Computed values

MS1 predicts that the (11-20) face of trigonal Ba2NH (barium nitride hydride) (No. 164) (9.6 Å film) has a valence band maximum below the vacuum level of 1.72 eV. r²SCAN gives a (110) surface slab of Cr3W (about 8 Å thick) an average DOS within approximately ±0.2 eV of the Fermi level of 0.966 states/eV per atom. HSE gives the (11-20) surface of NaLiZnTe2 (P3m1) (13.3 Å film) a calculated E_g^dir of 2.429 eV. PET-OMat-S (machine-learned potential) gives a neutral In-on-Ga antisite (site 2 of 2) in InGa2P3 (C2) (36-atom cell, from the pure elements) a defect formation energy of 0.46 eV. r2SCAN+rVV10 predicts that Zn substituting for In in Mg2In3GaO8 (R-3m) (1 in 12) has a total magnetization of the cell of 1 μ_B and a largest local magnetic moment (spin contribution) of 0.126 μ_B. GGA-PBEsol gives the P_O defect in anatase titania (No. 141) (1 in 20) a substitutional energy of 7.16 eV. GGA-PBEsol predicts that the Re_Ir defect in tetragonal Ir (iridium) (No. 139) (1 in 36) has an average DOS within approximately ±0.4 eV of the Fermi level of 0.912 states/eV per atom. r2SCAN+SOC gives Ag substituting for Mg in MgYPd2 (P4/mmm) (1 in 8) (remark: doubtful: it includes the strain energy of another functional's geometry) a substitutional energy of 0.72 eV. HSE12s gives the In_Ge defect in A15 Mo3Ge (No. 223) (1 in 8) (remark: doubtful: the average over energy may be far from the value at the Fermi level itself, and can even change the other way) an average DOS within approximately ±0.4 eV of the Fermi level of 0.410 states/eV per atom. HSE06+D3 gives a sheet of Sb6STe8 (Cm) (1 layer) a calculated E_g^dir of 1.187 eV. GGA-PBEsol predicts that the neutral N_Br defect in orthorhombic Li5NBr2 (No. 71) (40-atom cell) has a total magnetization of the cell of 2 μ_B and a largest local magnetic moment (spin contribution) of 0.717 μ_B. HSE gives the (11-20) surface of La2CoRhO6 (R-3) (5.6 Å film) a total magnetic moment per atom of 0.20 Bohr magnetons per atom.